Calculations on the carbon-depositing step CHC* → CH* + C* on the (110) face of tungsten with harmonic transition-state theory on RPBE//rev-vdW-DF2 yield a 200 °C forward rate constant, log10(k/s⁻¹) of -0.5, a 300 °C forward rate constant, log10(k/s⁻¹) of 2.0, a 400 °C forward rate constant, log10(k/s⁻¹) of 3.7 and a log₁₀(k_−1/s⁻¹), reverse step, per site with θ = 1 for each reacting adsorbate, T = 300 °C of 1.2.
Calculations on a Ti dopant on a Hf site in hafnium zirconium oxide (HfZrO4) (space group P21) (ordered alloy) with hybrid DFT (HSE06) (remark: this method missed its lab check on levels) yield a ZPL for capture of a valence-band hole (initial charge state -1) of 3.72 eV, a structural relaxation energy after a defect of charge -1 captures a hole of 1.03 eV, a mean phonon energy ħω for hole capture at q = -1 of 70 meV, a lower bound on the Huang–Rhys factor S for hole capture in charge state -1 of 14.8, a classical hole capture barrier from the configuration coordinate diagram (initial charge -1) of 1.74 eV and an E_em (radiative h⁺ capture, initial charge -1) of 2.68 eV.
Calculations on C2H2 adsorbed on Mo(110) with rev-vdW-DF2 (remark: this method missed its lab check on binding energies) yield a Gibbs adsorption energy within the harmonic approximation at 200 °C and 10 Pa of -2.88 eV, a Gibbs adsorption energy within the harmonic approximation at 300 °C and 10 Pa of -2.63 eV and a Gibbs adsorption energy within the harmonic approximation at 400 °C and 10 Pa of -2.37 eV.
With hybrid DFT (HSE06), we obtain for an N vacancy with added 2 H near the interface of Si3N4 on Si(001) (depth in Si = 0.1 Å, relative to interface 1) (remark: one site in one model) a total spin magnetization in charge state 0 of 1 Bohr magnetons and a maximum on-site spin moment from Hirshfeld partitioning, on Si, charge state 0 of 0.49 Bohr magnetons.
Calculations on tetrakis(dimethylamido)hafnium adsorbed on a full inhibitor layer of aniline (bound by aniline → C6H6N* + ½ H2; 2.0 per nm²), less one molecule per cell, on bare Co(0001) (1.47 nm² cell) with rev-vdW-DF2//r2SCAN+rVV10 (remark: not checked against measurements; it binds more strongly between the inhibitors) yield a non-dissociative adsorption energy (negative if bound) of -1.05 eV.
Calculations on a Zn atom (neighbours O at 1.88, 1.92 and 2.05 Å; nearest metal Zn at 2.66 Å; 2.2 Å from the defect) at an O vacancy (charge +1; the missing O was bonded to 1 Ga and 2 Zn; nearest metals Ga at 1.9 Å, Zn at 2.2 Å, Zn at 2.3 Å, Zn at 3.3 Å and Zn at 3.4 Å) in amorphous Ga-Zn oxide (Ga:Zn = 1:2) with HSE06 on r2SCAN geometries (remark: a learned potential made the glass; this form is never the stable one in HSE06) yield a s-projected atomic spin population (PAW sphere) of 0.005 electrons, a p-electron spin moment of the atom within its PAW sphere of 0.009 electrons and a l = 2 spin population in the atom's PAW augmentation sphere of 0.006 electrons.
With PBE0-D3(BJ)//ωB97X-D3(BJ), we obtain for the gas-phase dissociative ionization e⁻ + RhCp(CO)(PMe3) → Rh(CO)(PMe3) + Cp⁺ + 2 e⁻ (remark: not checked against measurements) a thermochemical onset at 0 K of 11.93 eV.
Calculations on a Si vacancy in zircon-type ZrSiO4 (charge -3, spin 1/2, about Cs symmetry, nucleus: Si with 4 O at 1.62 to 1.63 Å, 3.74 Å from the atom with the most spin) with DD-PBE0 on HSE06 geometries (remark: this charge is never the stable one) yield a spin-up minus spin-down electron count in the atom's Voronoi cell of 0.009 electrons.
Calculations on Si2H6 adsorbed on Si-terminated tetragonal MoSi2(112) precovered with 16.9 Si per nm² (1.24 nm² cell) with rev-vdW-DF2 (remark: the surface itself rearranges; the layer rearranges into a lower form than its reference; the layer has a lower arrangement that the search missed) yield a net charge of the adsorbed species by Bader analysis of -0.05 e, a ΔΦ (after minus before adsorption) of -0.02 eV and a maximum harmonic vibrational wavenumber of the adsorbate of 2157 cm⁻¹.
Calculations on the aqueous cleavage of the Si-Si bond of Si(SiH3)F2-SiH3 (a cluster model of silicon) by F⁻ with NH4⁺ (3 further explicit waters, etchant at 1 mol/L, its parts already together, associative path) with DLPNO-CCSD(T)/CBS//B3LYP-D4 plus ωB97M-V/SMD solvation (remark: this method missed its lab check) yield a relative Gibbs energy of the pre-reactive complex (25 °C, separated reactants as zero) of 30.4 kJ/mol, a ΔG of the first intermediate (adduct) vs. separated reactants at 25 °C of -4.7 kJ/mol, a Gibbs energy of the second transition state relative to the separated reactants (Si-O forms and Si-Si breaks, 25 °C) of 58.8 kJ/mol, a Gibbs free energy of the second intermediate (bond cleaved, new group on the central atom) relative to the separated reactants at 25 °C of 55.5 kJ/mol and a ΔG_PC relative to isolated reactants (T = 25 °C) of -123.6 kJ/mol.
With r2SCAN + transition-state theory, we obtain for a-In-Ga-Zn-O (In:Ga:Zn = 3:1:2) containing an H_i defect (168-atom cell, configuration 7) (remark: a learned potential made the glass; the activation energy is too high, to judge by measurements) a log10(D [cm²/s]) (q = +1, T = 100 °C) of -18.4, a log10(D [cm²/s]) (q = +1, T = 200 °C) of -14.6, a log10(D [cm²/s]) (q = +1, T = 300 °C) of -12.1 and a log10(D [cm²/s]) (q = +1, T = 400 °C) of -10.4.
With LAK on r2SCAN geometries, we obtain for an O atom (neighbours Ga at 1.92 Å (which has 4 O), Ga at 1.94 Å (4 O), In at 2.34 Å (5 O), In at 2.38 Å (6 O); 3.14 Å from the defect) at an O vacancy holding two H (charge +1; as H2; the missing O was bonded to 1 In, 1 Ga and 1 Zn; nearest metals Ga at 2.0 Å, Zn at 2.0 Å, In at 2.9 Å, Ga at 3.1 Å and Ga at 3.2 Å) in amorphous mixed oxide of indium, gallium and zinc in the atomic proportions 1:2:1 (remark: a learned potential made the glass; this form is never the stable one in HSE06) a s-projected atomic spin population (PAW sphere) of 0.004 electrons and a p-electron spin moment of the atom within its PAW sphere of 0.047 electrons.
With DFT (r2SCAN), we obtain for a Zn atom (bonded to 4 O; 3.19 Å from the defect) at interstitial H (charge +1; as a hydroxyl; nearest metals Zn at 2.5 Å, In at 2.5 Å, In at 2.7 Å, In at 2.7 Å and In at 2.8 Å) in amorphous ternary oxide containing indium and zinc in a mole ratio of 1 to 2 (remark: such values missed their lab check; a learned potential made the glass) a ⁶⁷Zn quadrupole coupling C_Q (eQV_zz/h) of 36.0 MHz and an asymmetry η_Q of the quadrupole coupling tensor of 0.35.
Calculations on the reaction MoCl4* + H2 → MoHCl3* + HCl on amorphous HfO2 slab (OH density 6.7 nm⁻²) after MoCl5 → MoCl4(ads) + Cl(ads) (1.19 nm² periodic slab, gas held at 10 Pa) with transition-state theory on r2SCAN+rVV10 (remark: not checked against measurements; one patch of a glass that a learned potential made) yield an Arrhenius activation energy E_a with the adsorbed state as initial state, T = 250 °C of 1.08 eV, a log10 of the forward prefactor in s⁻¹ at 250 °C, with the adsorbed state as the initial state of 10.6, a lg(k/s⁻¹) for the reaction starting from the adsorbed state, 250 °C of 0.2, a log10(k_rev/s⁻¹) at 250 °C of 11.0, a −k_B d ln k_des/d(1/T) of the gaseous product at 250 °C of 0.44 eV and a log10 of the prefactor of desorption of the gaseous product in s⁻¹ at 250 °C of 15.1.
Calculations on the gas-phase dissociation CH3CF2CH3 → CH3CFCH3 + F (parent molecule: 2,2-difluoropropane) with r2SCAN-D4//ωB97X-D3(BJ) (remark: not checked against measurements) yield an energy required to break the bond at T = 0 K of 5.03 eV.
Calculations on Mn at the Al site of the metastable Σ5 (310)[001] symmetric tilt boundary in θ-phase CuAl2 (Al substitutional site, 3.0 Å off the boundary plane, 1 solute/0.91 nm²) with DFT (r2SCAN) (remark: not checked against measurements) yield a solute binding energy relative to a substitutional site in bulk CuAl2, negative if bound of -0.35 eV.
With transition-state theory on optB88-vdW//r2SCAN+rVV10, we obtain for the reaction O-H* + Ge2H6 → O-GeH2(GeH3)* + H2 on amorphous Si2N2O substrate exposing 1.7 NH2, 3.4 OH and 3.4 NH sites per square nanometer (1.18 nm² periodic slab, gas held at 10 Pa) (remark: r2SCAN+rVV10 missed its lab check on sticking probabilities; its edge-sharing tetrahedra may be unusually reactive; one patch of a glass that a learned potential made; the slab has a lower form; with estimated vibrations) an Arrhenius activation energy E_a with the adsorbed state as initial state, T = 250 °C of 1.58 eV, a lg(k/s⁻¹) for the reaction starting from the adsorbed state, 250 °C of -4.0, a log10(k_rev/s⁻¹) at 250 °C of -1.6 and a log10 of the reactive uptake coefficient at 250 °C of -15.5.
Calculations on the reaction Mo(cht)(CO)3 → Mo(cht)(CO)2* + CO (Mo(cht)(CO)3 = tricarbonyl(cycloheptatriene)molybdenum) at a full inhibitor layer of acetic acid (bound by AcOH + OH* → C2H3O2* + H2O; 5.4 per nm²) on amorphous Al2O3 with 7.2 OH per nm² (1.11 nm² cell) with ωB97M-V//r2SCAN+rVV10 (remark: not checked against measurements; a surface atom is drawn up, over an unknown barrier; from a constrained structure, not a true saddle; one patch of a glass that a learned potential made; the reference layer relaxed to a lower form; the slab has a lower form) yield an energy of the transition state with respect to the separated reactants of 2.66 eV, an activation energy from the adsorbed state of 3.46 eV and a shift of the transition-state energy by the inhibitor, inhibited less uninhibited surface, each at its best site of 2.48 eV.
With harmonic transition-state theory on rev-vdW-DF2, we obtain for the formation of Mo(NH)(OH)* and H* from Mo(NH2)(OH)* on the Mo/N-terminated β-Mo2N(001) slab (remark: this method missed its lab check on barriers; the program warned about an electronic state) a 200 °C forward rate constant, log10(k/s⁻¹) of 3.4, a 300 °C forward rate constant, log10(k/s⁻¹) of 5.2, a 400 °C forward rate constant, log10(k/s⁻¹) of 6.4 and a log₁₀(k_−1/s⁻¹), reverse step, per site with θ = 1 for each reacting adsorbate, T = 300 °C of 1.4.
Calculations on a single gas-phase pair of neutral Mo and Ag atoms (lowest state found, impact parameter b = 0, vs. E_cm) with scalar-relativistic CCSD(T) (remark: not checked against measurements) yield a minimum approach distance at an energy of 1 eV of 2.063 Å, a minimum approach distance at an energy of 30 eV of 1.448 Å, a minimum approach distance at an energy of 100 eV of 1.160 Å, a minimum approach distance at an energy of 300 eV of 0.922 Å and a minimum approach distance at an energy of 1000 eV of 0.693 Å.
Calculations on the reaction Cu(CH3CN)* + 2 Cl* → Cu vacancy + CuCl2(CH3CN)(g) at a top Cu atom (originally bonded to 4 Cl) on (001) surface of CuCl2 (simulation cell with a 1.67 nm² cross-section parallel to the surface) with HSE06-D3(BJ)//r2SCAN+rVV10 (remark: not checked against measurements; a lower magnetic state may exist; a state may be metastable; another spin state is close in energy; includes a change of distant moments; its electronic state is in doubt) yield an E_des(etch product) of 2.25 eV.
Calculations on an O atom (bonded to 3 Ga; 2.78 Å from the defect) at interstitial H (charge -1; as a hydroxyl; nearest metals Ga at 2.5 Å, Ga at 2.5 Å, Zn at 2.5 Å, Zn at 2.6 Å and Zn at 2.8 Å) in amorphous ternary oxide containing gallium and zinc in a mole ratio of 1 to 1 with DFT (r2SCAN) (remark: such values missed their lab check; a learned potential made the glass; metals trap two of the electrons, and in HSE06 such forms are almost never as stable as charge +1) yield a nuclear quadrupole coupling constant C_Q of ¹⁷O of 5.40 MHz and an asymmetry η_Q of the quadrupole coupling tensor of 0.44.
With scalar-relativistic PBE0, we obtain for a single gas-phase pair of neutral Sr and Te atoms (lowest electronic state found, relative to the separated-atom limit) (remark: not checked against measurements) a pair potential V(r) at r = 2.2 Å of 0.483 eV, a pair potential V(r) at r = 2.4 Å of -1.705 eV and a pair potential V(r) at r = 2.6 Å of -2.612 eV.
Calculations on a single gas-phase pair of neutral He and Ru atoms (lowest state found, classical two-body scattering using the repulsive portion of V(R), COM collision energy) with scalar-relativistic MP2 (remark: not checked against measurements; less sure, as one determinant describes the pair poorly) yield a diffusion cross-section Q⁽¹⁾ at E = 3000 eV of 0.117 Å².
With HSE06-D3//r2SCAN+rVV10, we obtain for F2 adsorbed on Si(110), with one H on each top Si atom (coverage 0.80 per nm², reacted: split into 2 × F (on Si), 1 F-F bond opened) (remark: not checked against measurements) an adsorption energy with surface reaction, referenced to the gas-phase molecule (exothermic negative) of -7.44 eV.
With transition-state theory on HSE06-D3(BJ)//r2SCAN+rVV10, we obtain for the reaction O-H* + SiHCl3 → O-SiCl3* + H2 on amorphous SiO2 with 4.1 OH per nm² (1.45 nm² cell, gas at 10 Pa) (remark: r2SCAN+rVV10 missed its lab check on sticking probabilities; one patch of a glass that a learned potential made; the slab has a lower form; with estimated vibrations) a lg(k/s⁻¹) for the reaction starting from the adsorbed state, 250 °C of -1.9.
Calculations on the band of the Si-Si stretch of SiH bonded to two Cl and Si (mixed with the motion of the slab's own bonds; symmetric Si-Cl stretch of Cl bonded to Si; one mode per cell) at the reacting site after the step SiH2Cl2(g) → SiHCl2* + H* (at the two atoms of one dimer (bare Si and bare Si)) on clean Si0.5Ge0.5(001)-2×1 (cell covering 2.5 square nanometres) with DFT (PBEsol) (remark: the product may have lower forms) yield a harmonic wavenumber of 436 cm⁻¹.
Calculations on bis(cyclopentadienyl)dimethylhafnium adsorbed on TiN(111) with a full monolayer of O at the next-layer N lattice sites and 1/3 ML H bonded to O (cell footprint 0.93 nm²) with r2SCAN+rVV10 (remark: not checked against measurements) yield a non-dissociative adsorption energy (negative if bound) of -1.02 eV.
With transition-state theory on HSE06-D3(BJ)//r2SCAN+rVV10, we obtain for the reaction MoCl5 → MoCl4* + Cl* at a full inhibitor layer of butanethiol (bound by BuSH + OH* → C4H9S* + H2O; 2.7 per nm²), less one molecule per cell, on amorphous TiO2 with 4.1×10¹⁴ OH/cm² (1.46 nm² periodic slab, gas held at 10 Pa) (remark: not checked against measurements; from a constrained structure, not a true saddle; one patch of a glass that a learned potential made; the product can fall back, so it assumes a further step that takes 1 s; the top may be a constrained point on the way into the layer; with estimated vibrations) a lg(r_net / s⁻¹) per site, competing pathways excluded, T = 250 °C of -0.6, a lg(r_net / s⁻¹) per site, competing pathways excluded, T = 400 °C of -0.9 and a lg(r_net / s⁻¹) per site, competing pathways excluded, T = 550 °C of -3.1.
With transition-state theory on optB88-vdW//r2SCAN+rVV10, we obtain for the reaction [C8H17S]* + HfCl4 → Cl* + [C8H17S]HfCl3 at a full inhibitor layer of 1-octanethiol (bound by OctSH → C8H17S* + ½ H2; 6.1 per nm²) on clean copper (111) surface (1.48 nm² periodic slab, gas held at 10 Pa) (remark: not checked against measurements; from a constrained structure, not a true saddle; with estimated vibrations) a lg(k/s⁻¹) for the reaction starting from the adsorbed state, 250 °C of -25.4.
Calculations on the gas-phase ion-pair formation e⁻ + GeF2(NH2) → GeF2⁻ + NH2⁺ + e⁻ with CCSD(T)//ωB97X-D3(BJ) (remark: not checked against measurements) yield a thermochemical onset at 0 K of 11.77 eV.
Calculations on the aqueous cleavage of the Si-O bond of Si(OSiH3)F2-OSiH3 (a cluster model of SiO2) by water (helped by F⁻) (3 further explicit waters, etchant at 1 mol/L, associative path) with r2SCAN-D4/SMD//B3LYP-D4 (remark: this method missed its lab check) yield a Δ‡G at 25 °C (greatest increase from the reactants or any preceding local minimum) of 39.0 kJ/mol and a log10 of the reaction rate per bond in 1/s from the Eyring equation at 25 °C with 1 M etchant of 6.0.